First-principles data

When an In vacancy defect (VIn) in zinc-blende InP (charge -1, spin 1, about C2v symmetry, nucleus: P with 4 In at 2.56 to 2.57 Å, 4.08 Å from the atom with the most spin, mean of 2 alike) is calculated with HSE06 (remark: a lower, rearranged state exists; the ground state is unsure), the Voronoi spin population of the atom is 0.039 electrons, the s-projected spin magnetization within the atom's PAW sphere is 0.002 electrons and the PAW-sphere p spin population of the atom is 0.023 electrons.
When W on Si's site in 4H-SiC in P63mc (4H polytype, charge 0, spin 1, on the quasi-cubic site of Si, about C3v symmetry, nucleus: Si with 4 C at 1.87 to 1.91 Å, 3.03 Å from the atom with the most spin, mean of 3 alike) is calculated with PBEsol on HSE06 geometries, the Voronoi spin population of the atom is 0.027 electrons.
When a Zr vacancy defect neighboring an O vacancy defect (VZr–VO) in HfO4Zr in Pc (polar orthorhombic phase, Hf and Zr in alternate (001) planes, charge -3, spin 1/2, on the O site with 1 Hf and 2 Zr at a mean 2.11 Å, about C1 symmetry, nucleus: Hf with 7 O at 2.03 to 2.28 Å, 3.5 Å from the atom with the most spin) is calculated with r²SCAN on HSE06 geometries, the Voronoi spin population of the atom is 0.010 electrons.
We ran r²SCAN on HSE06 geometries on antisite As on the Ga sublattice (AsGa) in cubic AsGa (charge +1, spin 1/2, about Td symmetry, nucleus: Ga with 4 As at 2.44 to 2.47 Å, 2.47 Å from the atom with the most spin, mean of 12 alike) and found that its Voronoi spin population of the atom is 0.005 electrons.
When interstitial Ir in diamond cubic Si in Fd-3m (charge 0, spin 1/2, about Cs symmetry, nucleus: Si with 4 Si at 2.36 to 2.37 Å, 5.95 Å from the atom with the most spin, mean of 2 alike) is calculated with r²SCAN on HSE06 geometries, the Voronoi spin population of the atom is 0.015 electrons.
We ran DD-PBE0 on HSE06 geometries on As substituting for O (AsO) in monoclinic HfO2 in P2_1/c (charge 0, spin 1/2, on the O site with 3 Hf at a mean 2.08 Å, about C1 symmetry, nucleus: Hf with 6 O at 2.02 to 2.24 Å and 1 As at 2.79 Å, 2.79 Å from the atom with the most spin) (remark: this charge is never the stable one) and found that its Voronoi spin population of the atom is 0.040 electrons.
When an O vacancy defect neighboring Mg substituting for Si (VO–MgSi) in alpha-quartz O2Si (charge +1, spin 1/2, about C1 symmetry, nucleus: Si with 4 O at 1.59 to 1.67 Å, 1.67 Å from the atom with the most spin) is calculated with r²SCAN on HSE06 geometries (remark: HSE06, which gave the structure, may spread the hole too far), the Voronoi spin population of the atom is -0.011 electrons.
When Pt substituting for Zn (PtZn) in wurtzite OZn (charge +2, spin 1, about C3v symmetry, nucleus: Pt with 5 O at 2.00 to 2.03 Å, part of the defect and with the most spin) is calculated with HSE06 (remark: the ground state is unsure), the Voronoi spin population of the atom is 1.062 electrons, the s-projected spin magnetization within the atom's PAW sphere is -0.005 electrons, the PAW-sphere p spin population of the atom is 0.024 electrons and the atomic d spin population ρd (PAW sphere) is 0.956 electrons.
We ran r²SCAN on HSE06 geometries on a N vacancy defect neighboring Ti substituting for Si (VN–TiSi) in beta-N4Si3 in P6_3/m (charge 0, spin 1/2, on the N site with 3 Si at a mean 1.73 Å, about Cs symmetry, nucleus: Si with 3 N at 1.73 to 1.77 Å, 2.66 Å from the atom with the most spin) and found that its Voronoi spin population of the atom is 0.111 electrons.
When an interstitial Ni atom (Ni(i)) in wurtzite GaN (charge +1, spin 1/2, about Cs symmetry, nucleus: Ni with 3 N at 1.92 to 1.98 Å and 6 Ga at 2.31 to 2.46 Å, part of the defect and with the most spin) is calculated with HSE06, the Voronoi spin population of the atom is 0.866 electrons, the s-projected spin magnetization within the atom's PAW sphere is 0.005 electrons, the PAW-sphere p spin population of the atom is 0.009 electrons and the atomic d spin population ρd (PAW sphere) is 0.842 electrons.
When C on N's site next to a vacancy of O in Si2N2O in Cmc21 (charge +2, spin 1/2, about C1 symmetry, nucleus: Si with 1 O at 1.61 Å, 2 N at 1.70 to 1.75 Å and 1 C at 1.80 Å, 1.8 Å from the atom with the most spin) is calculated with DD-PBE0 on HSE06 geometries, the Voronoi spin population of the atom is 0.015 electrons.
When a Si vacancy defect neighboring P substituting for Ge (VSi–PGe) in zinc-blende GeSi (an ordered alloy, charge -1, spin 1, about C3v symmetry, nucleus: Ge with 4 Si at 2.40 to 2.41 Å, 4.09 Å from the atom with the most spin, mean of 3 alike) is calculated with PBEsol on HSE06 geometries (remark: the ground state is unsure), the Voronoi spin population of the atom is 0.025 electrons.
When a Si vacancy defect (VSi) in zircon-type HfO4Si (charge -1, spin 1/2, about C1 symmetry, nucleus: Hf with 8 O at 2.08 to 2.26 Å, 3.08 Å from the atom with the most spin) is calculated with PBEsol on HSE06 geometries, the Voronoi spin population of the atom is 0.006 electrons.
When a Zr vacancy defect (VZr) in O4SiZr in I4_1/amd (charge +1, spin 1/2, about C1 symmetry, nucleus: Si with 4 O at 1.62 to 1.63 Å, 3.47 Å from the atom with the most spin) is calculated with DD-PBE0 on HSE06 geometries (remark: the state is in doubt), the Voronoi spin population of the atom is 0.000 electrons.
We ran DD-PBE0 on HSE06 geometries on N substituting for O (NO) in cassiterite (O2Sn) (charge +3, spin 1, about C1 symmetry, nucleus: Sn with 6 O at 1.98 to 2.31 Å, 2.99 Å from the atom with the most spin) (remark: this charge is never the stable one) and found that its Voronoi spin population of the atom is 0.012 electrons.
When N substituting for O (NO) in GaInO4Zn in P2/m (Ga and Zn ordered in rows, charge +1, spin 1, on the O site with 2 Ga and 2 Zn at a mean 1.99 Å, about Cs symmetry, nucleus: O with 2 Ga at 1.88 to 1.94 Å and 1 Zn at 2.05 Å, 2.83 Å from the atom with the most spin, mean of 2 alike) is calculated with r²SCAN on HSE06 geometries (remark: this charge is never the stable one), the Voronoi spin population of the atom is 0.065 electrons.
We ran HSE06 on a P vacancy defect neighboring a Ga vacancy defect (VP–VGa) in zinc-blende GaP (charge -3, spin 1/2, about Cs symmetry, nucleus: Ga with 3 P at 2.39 to 2.41 Å, with the most spin) and found that its Voronoi spin population of the atom is 0.416 electrons, its s-projected spin magnetization within the atom's PAW sphere is 0.151 electrons, its PAW-sphere p spin population of the atom is 0.182 electrons and its atomic d spin population ρd (PAW sphere) is -0.002 electrons.